DFT results

[DFT-PBEsol] 3C-SiC in F-43m, Ti on Si's site, neutral (remark: from a small supercell, whose images affect the defect strongly): distance from Ti to C (the 4 nearest C) = 1.99 Å, stretching force constant between Ti and C (the 4 nearest C) = 12.0 eV/Å²